Computed values

Compound  Case  Method  Remark  Result
SiH2I2* dissociation to SiHI2* + H* on the (111) face of Si-terminated CoSi2 carrying 0.7 diisopropyl-diazabutadiene per nm²  1.49 nm² cell, iPr-dad: 1,4-diisopropyl-1,4-diazabutadiene  rev-vdW-DF2  the saddle is mainly another motion than the bond's breaking  Si-H bond length in the transition state (breaking bond) 1.54 Å; TS imaginary mode frequency with a frozen slab (absolute value) 25 1/cm; Q_ads^TS (Bader, net) -0.10 e; ZPE correction to Ea,fwd -0.05 eV
second transition state in the aqueous cleavage of the Si-O bond of Si(OH)3-OAs(OH)2 (a cluster model of arsenic-doped oxide) by HO2⁻ (keeping its O-O bond)  3 further explicit waters, etchant at 1 mol/L, associative path; at this point: Si-O breaks  B3LYP-D4/C-PCM  -  interatomic distance r(Si-O) for the bond to the departing group 2.278 Å; magnitude of the unstable-mode frequency 184 1/cm
clean (111) surface of Cu2O  surface Cu atom (bonded to O, and to Cl of the adsorbate; 0.7 Å below the adsorbate-free surface's top heavy atom; Cu-O 1.89 Å, Cu-adsorbate Cl 2.24 Å) beside reacted SiCl4 (split into Cl3Si (on Cu and O) and Cl (on Cu)), surface coverage 0.81 nm⁻²  HSE06 ΔSCF on r2SCAN+rVV10 geometries  its lab check passed, but had no case like this; another termination may be more stable; the surface is metastable, as it has a lower form; includes a rearrangement of the slab; other products may be lower; less sure for a transition metal in a compound  Cu 2p3/2 binding energy shift relative to the substrate peak 0.49 eV
bare (-111) surface of monoclinic ZrO2  I atom (bonded to Hf, and to Zr of the surface; I-Hf 2.95 Å, I-surface Zr 3.06 Å) of intact adsorbed HfI4, surface coverage 0.75 nm⁻²  r2SCAN ΔSCF on r2SCAN+rVV10 geometries  not checked against measurements  chemical shift ΔEb of the iodine 3d5/2 binding energy relative to iodine bonded to hafnium in HfI4 vapour -1.98 eV; initial-state contribution to the iodine 3d5/2 chemical shift from iodine bonded to hafnium in HfI4 vapour -0.83 eV; final-state term of ΔBE(I 3d5/2) vs. gas-phase HfI4 (reference I bonded to Hf) -1.15 eV
Ga vacancy with added H near the interface of pseudomorphic Al0.25Ga0.75N on GaN(0001)  4.2 Å into the Al0.25Ga0.75N from interface 1, the Ga face, (0001), of GaN against Al0.25Ga0.75N  hybrid DFT (HSE06)  one site in one model; this method missed its lab check  ε(0/-1) − E_VBM, GaN 1.28 eV; ε(-1/-2) − E_VBM, GaN 1.68 eV
a regular C-C bond with added NH near the interface of SiO2 on the polar faces of 4H-SiC (model 4)  1.1 Å into the 4H-SiC from interface 1, the Si face, (0001), of 4H-SiC against SiO2  TASK  one site in one model; one charge is only metastable; a lower structure may be missing; the defect moves or rebonds away from this site; its depth differs with its charge; the same calculation in HSE06 missed its lab check  +2/+1 CTL referenced to the 4H-SiC VBM -0.96 eV
zinc-blende SiGe  missing silicon atom adjacent to the hydrogen interstitial (v_Si–H_i), chemically ordered alloy, total spin moment of 2 μ_B in the -1 charge state and 1 μ_B in the -2 charge state  hybrid DFT (HSE06)  the spin is unsure  mass-weighted lattice relaxation ΔQ between the -1 and -2 charge states 2.62 amu^½ Å; maximum displacement of any atom between the q = -1 and q = -2 geometries 0.14 Å
cubic scandium oxide  magnesium at the scandium position adjacent to nitrogen at the oxygen position (Mg_Sc–N_O), charge 0, C1 symmetry, local vibrational mode: the only one  PBEsol at r2SCAN's lattice  its lab check passed, but had no case like this  wave number within the harmonic approximation 770 1/cm
amorphous In-Zn-O with In:Zn = 1:3  O atom (bonded to 2 In and 2 Zn; 2.76 Å from the defect) at an O vacancy holding two H (charge +2; as one H on metal and a hydroxyl; the missing O was bonded to 1 In and 3 Zn; nearest metals In at 1.9 Å, Zn at 2.2 Å, Zn at 2.2 Å, Zn at 2.3 Å and In at 3.3 Å)  DFT (r2SCAN)  such values missed their lab check; a learned potential made the glass  ¹⁷O quadrupolar coupling constant C_Q -2.38 MHz; asymmetry parameter of the nuclear quadrupole interaction 0.69
wurtzite aluminum nitride  zinc at the aluminum position (Zn_Al), charge +1, spin 1, about Cs symmetry, nucleus: Zn with 4 N at 1.92 to 2.15 Å, part of the defect, 2.12 Å from the atom with the most spin  PBEsol on HSE06 geometries  -  ⁶⁷Zn quadrupolar coupling constant CQ -35.3 MHz; net spin within the atom's Voronoi cell 0.116 electrons
amorphous Ga-Zn oxide (Ga:Zn = 1:1)  O atom (bonded to 1 Ga and 3 Zn; 3.01 Å from the defect) at an O vacancy (charge +2; the missing O was bonded to 2 Ga and 2 Zn; nearest metals Ga at 1.8 Å, Ga at 2.0 Å, Zn at 2.1 Å, Zn at 2.6 Å and Zn at 3.4 Å)  LAK on r2SCAN geometries  such values missed their lab check; a learned potential made the glass  ¹⁷O quadrupolar coupling constant C_Q 2.70 MHz
reactant complex of the gas-phase oxidative addition Rh(acac) + HF → RhH(acac)F  triplet; acac: acetylacetonate  ωB97X-D3(BJ)  -  Hirshfeld group charge Q of the atoms originating from the first reactant 0.05 e; α minus β electron population on the first reactant's atoms 1.99
rock-salt magnesium oxide  rhenium at the magnesium position (Re_Mg), overall spin moment 3 μB when the defect charge is +2, 2 μB when it is +1  hybrid DFT (HSE06)  such values missed their lab check  Franck–Condon energy EFC in final charge state +2, from the ground-state geometry of initial charge state +1 1.22 eV; Huang–Rhys factor S for relaxation in charge state +2 from the geometry of charge state +1 15; energy of the effective phonon mode at charge +2, 1D configuration coordinate for the +2/+1 transition 79 meV; Franck–Condon energy EFC in final charge state +1, from the ground-state geometry of initial charge state +2 1.21 eV; Huang–Rhys factor S for relaxation in charge state +1 from the geometry of charge state +2 15; energy of the effective phonon mode at charge +1, 1D configuration coordinate for the +2/+1 transition 77 meV
chlorine interstitial defect in a-Ga-Zn-O, Ga/Zn = 1/2  at a site where it rests at charge -1 as a chloride ion, with Cl bonded to Zn at 2.29 Å, Zn at 2.59 Å, Zn at 2.78 Å, Zn at 2.79 Å, Fermi level at the conduction band minimum, against ½Cl2  HSE06 (relaxed in HSE06)  a learned potential made the glass; not checked against measurements; one site in one model; includes a lasting rearrangement of the glass  E_form, charge state -1 -1.31 eV
vacant O site in amorphous Ga–Zn oxide (Ga:Zn = 5:1)  174-atom model no. 5  DD-PBE0 + transition-state theory with r2SCAN prefactors  a learned potential made the glass; not checked against measurements; corrected for the glass's own relaxation  log10 D (cm²/s) at 100 °C, q = +2 -20.4; log10 D (cm²/s) at 200 °C, q = +2 -16.5; log10 D (cm²/s) at 300 °C, q = +2 -14.0; log10 D (cm²/s) at 400 °C, q = +2 -12.3
O loss from MoO2Cl2* to give MoOCl2* and O* on the Si-terminated (112) facet of tetragonal-phase MoSi2 already carrying 7.3 H adatoms per nm²  in-plane cell area 1.24 nm²  harmonic transition-state theory on RPBE//rev-vdW-DF2  the surface itself rearranges; the layer rearranges into a higher form than its reference, and a lower one may exist; may be too fast, as any rise to the separated fragments isn't counted  base-10 logarithm of the reaction probability per incident gas molecule at 300 °C, if not blocked by the layer -3.3
gas-phase addition WOF4 + SiH3N(CH3)2 → W(N(CH3)2)(SiH3O)F4  -  ωB97M-V//ωB97X-D3(BJ)  not checked against measurements  activation enthalpy ΔH‡ at 298 K for the singlet pathway from isolated reactants 14.5 kJ mol⁻¹
transition state of the gas-phase abstraction Mo(PhMe)2 + OH → Mo(cyclo[C(CH2)CHCHCHCHCH])(PhMe) + H2O  on the doublet surface  ωB97X-D3(BJ)  -  abs(ν_imag) 621 1/cm; Hirshfeld group charge Q of the atoms originating from the first reactant 0.39 e; α minus β electron population on the first reactant's atoms 1.00
amorphous In-Ga-O with In:Ga = 1:2  O atom (bonded to 1 In and 3 Ga; to 3 Ga without the defect; 3.55 Å from the defect) at an O vacancy (charge 0; the missing O was bonded to 1 In and 2 Ga; nearest metals Ga at 1.7 Å, In at 1.8 Å, Ga at 2.4 Å, Ga at 3.4 Å and Ga at 3.4 Å)  DFT (r2SCAN)  such values missed their lab check; a learned potential made the glass; it may ionize in a larger cell  ¹⁷O quadrupolar coupling constant C_Q 2.19 MHz; asymmetry parameter of the nuclear quadrupole interaction 0.18
gas-phase dissociative ionization e⁻ + Ta(NtBu)(NMe2) → Ta(NtBu) + NMe2⁺ (rearranged) + 2 e⁻  -  r2SCAN-D4//ωB97X-D3(BJ)  not checked against measurements  Eth (thermochemical, 0 K) 9.74 eV
amorphous In-Ga-Zn-O (In:Ga:Zn = 5:1:3)  Zn atom (bonded to 5 O; 3.43 Å from the defect) at an O vacancy holding one H (charge -1; as H on metal; the missing O was bonded to 3 In and 1 Zn; nearest metals In at 2.0 Å, In at 2.0 Å, Zn at 2.3 Å, In at 2.5 Å and In at 3.7 Å)  HSE06 on r2SCAN geometries  such values missed their lab check; a learned potential made the glass; it may ionize in a larger cell; metals trap two of the electrons, and in HSE06 such forms are almost never as stable as charge +1  ⁶⁷Zn quadrupolar coupling constant C_Q 13.1 MHz
In_4 adsorbed on TMS-functionalized α-cristobalite SiO2(101) (2.4 O-TMS and 2.4 OH groups per nm²)  lowest-energy geometry found, no chemical reaction with the support  HSE06+D3(BJ)//r2SCAN+rVV10  the same calculation in r2SCAN+rVV10 missed its lab check; may include a change of the surface itself; an atom lies within the surface  average energy per atom needed to remove all atoms of the cluster from the surface to vacuum as free atoms 1.47 eV; ΔE of fission into supported clusters of size 2 and 2 1.37 eV
amorphous InGaZnO4 (a-InGaZnO4)  O atom (bonded to 2 Ga and 1 Zn; 3.83 Å from the defect) at an O vacancy holding one H (charge -1; as H on metal; the missing O was bonded to 2 In, 1 Ga and 1 Zn; nearest metals In at 1.8 Å, Zn at 1.9 Å, Ga at 2.3 Å, In at 2.6 Å and Zn at 3.0 Å)  DFT (r2SCAN)  such values missed their lab check; a learned potential made the glass; it may ionize in a larger cell; metals trap two of the electrons, and in HSE06 such forms are almost never as stable as charge +1  ¹⁷O quadrupolar coupling constant C_Q 5.68 MHz; asymmetry parameter of the nuclear quadrupole interaction 0.11
Si(001)-(2×1):H  reaction GeH3SiH3(g) + H* → SiH3* + GeH4(g) (exchange with a surface group; the molecule's Si atom gives one of its own H atoms to the leaving group, and takes the surface's) at a surface Si atom, in-plane supercell area of 2.36 nm²  transition-state theory on rev-vdW-DF2//r2SCAN+rVV10  not checked against measurements; a lower path may exist  log10 reaction rate (s⁻¹ per free site, from the gas, 1 Torr, 400 °C) -9.2; log10 reaction rate (s⁻¹ per free site, from the gas, 1 Torr, 600 °C) -6.4; log10 reaction rate (s⁻¹ per free site, from the gas, 1 Torr, 800 °C) -4.7; log10 reaction rate (s⁻¹ per free site, from the gas, 1 Torr, 1000 °C) -3.4; log10 of the rate constant (s⁻¹) for reaction from the adsorbed state at 400 °C -0.8; log10 of the rate constant (s⁻¹) for reaction from the adsorbed state at 600 °C 2.4